{"compound": "non-crystalline In–Ga–Zn oxide with [In]:[Ga]:[Zn] = 1:3:6", "system": "Zn atom (neighbours O at 1.93, 2.07 and 2.17 Å; H at 1.59 Å; nearest metal Ga at 2.72 Å; 1.59 Å from the defect) at an O vacancy holding one H (charge 0; as H on metal; the missing O was bonded to 1 Ga and 2 Zn; nearest metals Ga at 1.7 Å, Zn at 1.8 Å, Zn at 2.2 Å, Zn at 2.6 Å and Ga at 3.2 Å)", "method": "LAK on r²SCAN geometries", "remark": "not checked against measurements; a learned potential made the glass; the isotropic part lacks core polarization; this form is never the stable one in HSE06", "zinc-67 isotropic hyperfine constant [MHz]": -34.4, "principal ⁶⁷Zn hyperfine coupling constant of smallest magnitude [MHz]": -23.2, "zinc-67 principal hyperfine parameter A of intermediate magnitude [MHz]": -36.3, "principal ⁶⁷Zn hyperfine coupling constant of largest magnitude [MHz]": -43.6}
{"compound": "pristine InP(110) after adsorption of 4.1 HF/nm²", "system": "reaction HF(g) → HF(surface, split or whole), periodic surface cell, 1.47 nm² in area", "method": "r²SCAN+rVV10", "remark": "this method missed its lab check on metals; a rebuilt layer, which a real surface needn't reach", "integral reaction energy at this coverage, averaged from zero coverage [eV]": -1.21, "mean differential reaction energy over the coverage step from 2.0 per nm² to this coverage [eV]": -1.23}
{"compound": "Ruddlesden–Popper (RP) compound Sr2TiO4", "system": "(001) film clamped to the lattice of SrMoO3, space group Fmm2, the ideal Ruddlesden-Popper cell's axes a ≤ b, single domain at 0 K and fixed strain", "method": "DFT (LDA)", "remark": "the same calculation in r2SCAN+rVV10 missed its lab check; functionals disagree on how polar it is; the cell is polar, so this may be a frozen ferroelectric's response; its symmetry isn't settled", "effective out-of-plane k value over ±1 MV/cm": 16.8, "out-of-plane polarization change ΔP⊥ under an applied field of 1 MV/cm [μC cm⁻²]": 1.39, "out-of-plane energy storage density at 1 MV/cm [J/cm³]": 0.70}
{"compound": "layered hexagonal AlN doped with 8.33 cat% Ga, held flat", "system": "zero pressure, one Al44Ga4N48 SQS", "method": "r²SCAN+rVV10", "cell volume divided by the number of cation sites [Å3]": 19.59, "c/a ratio": 1.269}
{"compound": "gas-phase dissociation Ta(OEt)3⁺ → Ta(OEt)2 + OEt⁺ (rearranged)", "method": "ωB97M-V//ωB97X-D3(BJ)", "remark": "not checked against measurements; a ground state's spin is unsure", "E_diss at 0 K [eV]": 5.37}
{"compound": "OH-terminated amorphous SiO2 (4.1 OH nm⁻²)", "system": "reaction O-[C6H12BO2]* + MoCl5 → O-MoCl4* + [C6H12BO2]Cl at a full inhibitor layer of pinacolborane (bound by HBpin + H* → BC6H12O2* + H2; 2.8 per nm²), less one molecule per cell,, 1.45 nm² of surface per supercell", "method": "r²SCAN+rVV10", "remark": "not checked against measurements; one patch of a glass that a learned potential made; the slab has a lower form", "ETS − E(separated reactants) [eV]": 1.13, "activation energy from the adsorbed state [eV]": 1.88, "reaction energy to the adsorbed products, relative to the separated reactants [eV]": 0.23, "overall reaction energy, separated reactants to separated products [eV]": 0.94}
{"compound": "tetragonal polymorph of HfO2 (P42/nmc) with 3.12% of its cation sites taken by Sc and 3.12% by Ta", "system": "zero pressure, one Hf30ScTaO64 SQS", "method": "DFT-PBEsol", "remark": "not checked against measurements; the cell is held, and may deform if free", "average high-frequency dielectric constant ε∞": 5.20}
{"compound": "H-terminated Si(110) (one H per surface Si atom)", "system": "etch step (*Si)(*SiH)SiF2 + HF(g) + H2O(g) → (*Si)SiF3 + *SiH2 + H2O(g) (HF breaking the Si-Si chain bond, with H2O as the proton's relay; once the site has reacted with 1 HF), simulation box with 1.25 nm² in-plane area", "method": "HSE06-D3(BJ)//r²SCAN+rVV10", "remark": "its k-points omit Γ, so the gap may be too wide", "theoretical band gap of the thin slab before the reaction step, including surface states [eV]": 2.49, "E_HOMO (slab, before reaction, vs. vacuum) [eV]": -5.75, "lowest unoccupied level of the slab relative to the vacuum level before reaction [eV]": -3.26, "theoretical energy gap Eg of the thin slab with its surface states at the transition state [eV]": 2.29, "theoretical thin-slab E_gap incl. surface states after reaction and desorption of any volatile product [eV]": 2.45, "position of the slab's highest occupied electronic level after the step and loss of any gaseous product (vacuum level set to zero) [eV]": -5.90}
{"compound": "Si3Ge (P-4m2) with As on 6.25% of the Ge sites (7.5×10²⁰ cm⁻³)", "system": "ordered alloy, periodic array of neutral dopants, at the undoped r2SCAN lattice, no spin-orbit coupling", "method": "LAK on r²SCAN geometries", "remark": "the same calculation in HSE06 missed its lab check; the sampled k-points may miss some valleys", "εF − εv [eV]": 1.282, "electron conductivity effective mass [m₀]": 0.461, "bare plasma energy [eV]": 1.50}
{"compound": "IrSnZr", "space_group": "P-62c", "system": "DFT-r2SCAN optimised crystal structure", "method": "r²SCAN + SOC", "a-axis ρ₀λ figure of merit in the constant-mean-free-path approximation [×10⁻¹⁶ Ω m²]": 84.2, "c-axis ρ₀λ figure of merit in the constant-mean-free-path approximation [×10⁻¹⁶ Ω m²]": 24.5, "ρ×λ figure of merit (constant mean free path, from the isotropic average of the conductivity tensor) [×10⁻¹⁶ Ω m²]": 46.5}
{"compound": "gaseous P(tBu)Cl2", "system": "name: (tert-butyl)dichlorophosphine", "method": "ωB97M-V without VV10//ωB97X-D3(BJ)", "μ [D]": 2.47}
{"compound": "corundum (alumina)", "system": "carbon–vacancy defect pair (C(Al)–V(O)), charge 0, spin 1/2, about C1 symmetry, nucleus: Al with 6 O at 1.81 to 2.03 Å, 2.4 Å from the atom with the most spin", "method": "DFT-HSE06", "remark": "this charge is never the stable one; the isotropic part lacks core polarization", "isotropic hyperfine parameter a for ²⁷Al [MHz]": 19.1, "²⁷Al anisotropic hyperfine constant b (A∥ = a + 2b) [MHz]": 1.19}
{"compound": "gallium antimonide (GaSb)", "space_group": "F-43m", "system": "slip by 1/2[1-10] on the (110) plane", "method": "LDA on r²SCAN geometries", "remark": "not checked against measurements", "unstable stacking-fault energy, relaxed only along the normal [mJ/m²]": 1118}
{"compound": "individual Ir atom on a free-standing 1H-WSe2 membrane with a defect cut from its upper face by removing one W and three Se atoms bonded to it", "method": "HSE06+rVV10 on r²SCAN+rVV10 geometries", "remark": "not checked against measurements; leaving the opening costs more", "Ea for penetration of the sheet from above, from the landing site [eV]": 0.23, "through-layer migration barrier for an atom landing on the lower face, relative to its landing site [eV]": 0.12}
{"compound": "tetragonal (P42/nmc) Hf0.5Zr0.5O2 with In on 12.5% of the cation sites and compensating vacancies on 3.12% of the O sites", "system": "stress-free, one quasi-random Hf14Zr14In4O62 cell", "method": "r²SCAN+rVV10", "effective coordination number of In": 6.1, "d_mean(In), bond length [angstrom]": 2.189, "effective coordination number of Hf": 6.6, "d_mean(Hf), bond length [angstrom]": 2.140, "effective coordination number of Zr": 6.7, "d_mean(Zr), bond length [angstrom]": 2.153}
{"compound": "the reaction Ta(CH3)2* → Ta(CH2)(CH3)* + H* on Si-terminated TaSi2(10-12)", "method": "optB88-vdW//rev-vdW-DF2", "remark": "this method puts whole depositions too far uphill", "reaction energy for separately adsorbed reactants and products [eV]": -0.37}